* tetragonal SrCaF5 (strontium calcium fluoride) in P4/mmm: DFT-r2SCAN density of states at the Fermi energy 0.13 per eV per atom
* rhombohedral CaPtAl2 intermetallic in R3m: DFT-r2SCAN density of states at the Fermi energy 0.39 per eV per atom
* Y2Pt3CuSn4 in P-4m2: DFT-r2SCAN density of states at the Fermi energy 0.38 per eV per atom
* orthorhombic CrPd5Cu2 intermetallic in Pbam: DFT-r2SCAN density of states at the Fermi energy 0.53 per eV per atom